When double perovskite AlSr2SbO6 is calculated with r2SCAN, the average volume of strontium atoms by Bader partitioning is 15.2 Å3, the average volume of aluminum atoms by Bader partitioning is 3.2 Å3, the average volume of antimony atoms by Bader partitioning is 8.3 Å3 and the average volume of oxygen atoms by Bader partitioning is 12.6 Å3.
When ordered CuGa1.5Al0.5 (P-4m2, No. 115) is calculated with r2SCAN, the average volume of copper atoms by Bader partitioning is 17.6 Å3, the average volume of gallium atoms by Bader partitioning is 16.7 Å3 and the average volume of aluminum atoms by Bader partitioning is 9.1 Å3.
We ran r2SCAN on CrRuIrAl (F-43m) and found that its average volume of chromium atoms by Bader partitioning is 9.1 Å3, its average volume of ruthenium atoms by Bader partitioning is 17.9 Å3, its average volume of iridium atoms by Bader partitioning is 21.8 Å3 and its average volume of aluminum atoms by Bader partitioning is 4.7 Å3.
When ZnCoSb (F-43m, No. 216) is calculated with r2SCAN, the average volume of cobalt atoms by Bader partitioning is 13.6 Å3, the average volume of zinc atoms by Bader partitioning is 13.5 Å3 and the average volume of antimony atoms by Bader partitioning is 22.8 Å3.
We ran r2SCAN on Mg2HfPd3 (P4/mmm) and found that its average volume of magnesium atoms by Bader partitioning is 5.8 Å3, its average volume of hafnium atoms by Bader partitioning is 13.3 Å3 and its average volume of palladium atoms by Bader partitioning is 25.4 Å3.
We ran r2SCAN+U on Mo2ZnCuO8 (P1, No. 1) and found that its average volume of copper atoms by Bader partitioning is 9.1 Å3, its average volume of zinc atoms by Bader partitioning is 9.7 Å3, its average volume of molybdenum atoms by Bader partitioning is 11.0 Å3 and its average volume of oxygen atoms by Bader partitioning is 16.2 Å3.
When Al8Cu4Gd (I4/mmm, No. 139) is calculated with r2SCAN, the average volume of gadolinium atoms by Bader partitioning is 17.7 Å3, the average volume of copper atoms by Bader partitioning is 18.3 Å3 and the average volume of aluminum atoms by Bader partitioning is 13.0 Å3.
When YFeGe2 (P21/m) is calculated with r2SCAN, the average volume of yttrium atoms by Bader partitioning is 16.1 Å3, the average volume of iron atoms by Bader partitioning is 13.9 Å3 and the average volume of germanium atoms by Bader partitioning is 21.5 Å3.
We ran r2SCAN on Pt6Rh2Ru (C2/m, No. 12) and found that its average volume of ruthenium atoms by Bader partitioning is 13.1 Å3, its average volume of rhodium atoms by Bader partitioning is 13.6 Å3 and its average volume of platinum atoms by Bader partitioning is 15.5 Å3.
We ran r2SCAN on PdLaO3 (R-3c, No. 167) and found that its average volume of lanthanum atoms by Bader partitioning is 18.0 Å3, its average volume of palladium atoms by Bader partitioning is 11.6 Å3 and its average volume of oxygen atoms by Bader partitioning is 11.6 Å3.
When InNaF3 (C2/m, No. 12) is calculated with r2SCAN, the average volume of sodium atoms by Bader partitioning is 8.4 Å3, the average volume of indium atoms by Bader partitioning is 17.1 Å3 and the average volume of fluorine atoms by Bader partitioning is 16.5 Å3.
We ran r2SCAN+rVV10 on BiZn2K2As (P-6m2, No. 187) and found that its average volume of potassium atoms by Bader partitioning is 22.4 Å3, its average volume of zinc atoms by Bader partitioning is 22.5 Å3, its average volume of bismuth atoms by Bader partitioning is 45.7 Å3 and its average volume of arsenic atoms by Bader partitioning is 39.8 Å3.
When Zn2PtCaSi (Imm2, No. 44) is calculated with r2SCAN, the average volume of calcium atoms by Bader partitioning is 13.6 Å3, the average volume of platinum atoms by Bader partitioning is 25.6 Å3, the average volume of zinc atoms by Bader partitioning is 16.1 Å3 and the average volume of silicon atoms by Bader partitioning is 17.6 Å3.
When Mo2V (I4/mmm, No. 139) is calculated with r2SCAN, the average volume of vanadium atoms by Bader partitioning is 10.8 Å3 and the average volume of molybdenum atoms by Bader partitioning is 16.7 Å3.
We ran r2SCAN on Sr3Zn9Ga2 (Immm) and found that its average volume of strontium atoms by Bader partitioning is 18.7 Å3, its average volume of zinc atoms by Bader partitioning is 20.3 Å3 and its average volume of gallium atoms by Bader partitioning is 21.2 Å3.
We ran r2SCAN on La3Cu2Ga (Cmmm) and found that its average volume of lanthanum atoms by Bader partitioning is 24.4 Å3, its average volume of copper atoms by Bader partitioning is 24.9 Å3 and its average volume of gallium atoms by Bader partitioning is 27.7 Å3.
We ran r2SCAN on InAg6Ca2 (P-3m1, No. 164) and found that its average volume of calcium atoms by Bader partitioning is 15.0 Å3, its average volume of silver atoms by Bader partitioning is 23.3 Å3 and its average volume of indium atoms by Bader partitioning is 25.4 Å3.
When MnBr2·2H2O (C2/m) is calculated with r2SCAN+U+rVV10, the average volume of manganese atoms by Bader partitioning is 11.3 Å3, the average volume of oxygen atoms by Bader partitioning is 18.4 Å3, the average volume of hydrogen atoms by Bader partitioning is 2.3 Å3 and the average volume of bromine atoms by Bader partitioning is 36.1 Å3.
We ran r2SCAN on HfTi3Pd12 (P4/mmm) and found that its average volume of hafnium atoms by Bader partitioning is 12.2 Å3, its average volume of titanium atoms by Bader partitioning is 9.7 Å3 and its average volume of palladium atoms by Bader partitioning is 16.6 Å3.
We ran r2SCAN+U+rVV10 on MnN2H6Br2 (C2/m, No. 12) and found that its average volume of manganese atoms by Bader partitioning is 11.9 Å3, its average volume of nitrogen atoms by Bader partitioning is 15.9 Å3, its average volume of hydrogen atoms by Bader partitioning is 3.8 Å3 and its average volume of bromine atoms by Bader partitioning is 36.5 Å3.
When Y8As3PTe3 (R-3m, No. 166) is calculated with r2SCAN+rVV10, the average volume of yttrium atoms by Bader partitioning is 19.1 Å3, the average volume of arsenic atoms by Bader partitioning is 35.0 Å3, the average volume of phosphorus atoms by Bader partitioning is 31.7 Å3 and the average volume of tellurium atoms by Bader partitioning is 41.1 Å3.
We ran r2SCAN on InZrHf2 (P4/mmm, No. 123) and found that its average volume of hafnium atoms by Bader partitioning is 20.6 Å3, its average volume of zirconium atoms by Bader partitioning is 18.9 Å3 and its average volume of indium atoms by Bader partitioning is 26.9 Å3.
When Cs4Cl3F (Cmmm) is calculated with r2SCAN+rVV10, the average volume of cesium atoms by Bader partitioning is 39.0 Å3, the average volume of chlorine atoms by Bader partitioning is 38.3 Å3 and the average volume of fluorine atoms by Bader partitioning is 21.3 Å3.
We ran r2SCAN on V2W3Mo4 (P-3m1) and found that its average volume of vanadium atoms by Bader partitioning is 10.4 Å3, its average volume of tungsten atoms by Bader partitioning is 17.3 Å3 and its average volume of molybdenum atoms by Bader partitioning is 16.0 Å3.